* orthorhombic Ca3CdO4 in No. 47, -0.5% (001) biaxial strain: r²SCAN+D3(BJ)-ATM ε(0) 14
* hexagonal LiCl in No. 194: r²SCAN ε(0) 20; vs measured: LiCl (Fm-3m): static permittivity 11.05 (static)
* CsLiTe in Pnma: PBEsol ε(0) 8
* rhombohedral CaSc2ZrO6 in No. 146, under 5 GPa pressure: r²SCAN+D3(BJ) ε(0) 16